Calculated properties

[r²SCAN] ZnSiO3 [Ibam]: formation energy per atom = -2.44 eV per atom; vs observed: ZnSiO3 (phase not stated): formation enthalpy -1263 kJ/mol (298 K)
[mBEEF] rhombohedral La₂MnNiO₆: formation energy per atom = -2.86 eV per atom
[SOGGA11] ordered Cd₀.₇₅Hg₀.₂₅S₀.₇₅Te₀.₂₅ [Cm, monoclinic]: formation energy per atom = -0.46 eV per atom
[GGA-PBEsol] AlPdRhTa [I4/mmm, tetragonal]: formation energy per atom = -0.72 eV per atom
[rev-vdW-DF2] NbSb₂Sn₂Zr [P4mm, tetragonal]: formation energy per atom = -0.33 eV per atom
[TM] SiTa [P-6m2, hexagonal]: formation energy per atom = -0.40 eV per atom
[PET-OMAD-S (machine-learned potential)] Al5As3Sb2 [R3m]: formation energy per atom = -0.27 eV per atom
[RPA@r2SCAN] IrPt [R-3m, rhombohedral]: formation energy per atom = 0.06 eV per atom
[HSE] PbPd₅ [C2/m, monoclinic]: formation energy per atom = -0.35 eV per atom
[rVV10] Ge3InGaTe6 [R3m]: formation energy per atom = -0.16 eV per atom
[RPA@r2SCAN] AuLaPd₂ [P4/mmm, tetragonal]: formation energy per atom = -0.69 eV per atom
[vdW-DF3-opt2] HfNb₃S₈ [C2/m, monoclinic]: formation energy per atom = -1.31 eV per atom
[optB88-vdW] ordered Mg₀.₂₅Cd₀.₇₅S₀.₇₅Se₀.₂₅ [Pm, monoclinic] (remark: doubtful: it includes the strain energy of another functional's geometry): formation energy per atom = -0.92 eV per atom
[r²SCAN] Hf₂Ni₃Pt₃Zn₃Zr [Imm2, orthorhombic]: formation energy per atom = -0.67 eV per atom
[r2SCAN+D3(BJ)] ordered LuBr₀.₅Cl₀.₅I₂ [Pm, monoclinic]: formation energy per atom = -1.96 eV per atom
[LAK] MgRhTiTl [F-43m, cubic]: formation energy per atom = -0.07 eV per atom
[GGA-PBEsol] C₄Hf₂TaW [I4/mmm, tetragonal]: formation energy per atom = -0.65 eV per atom
[optB88-vdW] copper scandium oxide (CuScO₂) [Pna2₁, orthorhombic] (remark: doubtful: it includes the strain energy of another functional's geometry): formation energy per atom = -2.44 eV per atom
[HSE] Al₂N₄SnZn [I-4, tetragonal] (remark: doubtful: it includes the strain energy of another functional's geometry): formation energy per atom = -0.73 eV per atom
[GGA-PBEsol] BaInSnZn [R3m, rhombohedral]: formation energy per atom = -0.33 eV per atom
[PET-OMAD-S (machine-learned potential)] Al₆CuPt₂ [P-3m1, trigonal]: formation energy per atom = -0.63 eV per atom
[PET-OMat-S (machine-learned potential)] CLaMgTi₂ [P4/mmm, tetragonal]: formation energy per atom = -0.02 eV per atom
[GGA-PBEsol] NbTaAl6 [C2/m]: formation energy per atom = -0.38 eV per atom
[HSE] Au2HgPbTe4 [I-42m]: formation energy per atom = -0.13 eV per atom